At the HSE06 (partly with r²SCAN force constants) + T-matrix and Boltzmann transport level, a zinc dopant on a silicon site (Zn_Si) in 4H-SiC (polytype 4H, site Si_h, q = -1, unpaired electrons: 1, N_def = 1E20 cm^-3, carrier scattering excluded, direction-averaged) (remark: the same calculation in r2SCAN missed its lab check on dopants that give free carriers; the defect's scattering is probably a little low; leaves out scattering by the defect's spin or reorientation; rough, as its electronic state depends on the k-points) shows a lattice thermal conductivity κL at room temperature including only the force-constant perturbation of the defect of 246 W/mK.